SrLa, (11-20) film, about 8 Å thick, with Ca for the outermost Sr | PBE | density of states N(E) averaged over approximately EF ± 0.2 eV 1.874 states/eV per atom